Simulation summary

a near-interface V_O at the 4H-SiC(1-100)/SiO2 interface (distance to interface 1 = 1.3 Å, in a-SiO2, Si coordination number 2) was studied in HSE06 (remark: one site in one model; one charge is only metastable; not converged with the cell's size; this method missed its lab check; includes rebonding), where its E_vert(+1 → 0) − EV in 4H-SiC equals 2.75 eV, its Franck-Condon shift in the final state of the +1 → 0 charge transition equals 3.86 eV and its ΔQ between the relaxed geometries of charge states +1 and 0 equals 10.8 amu^½ Å.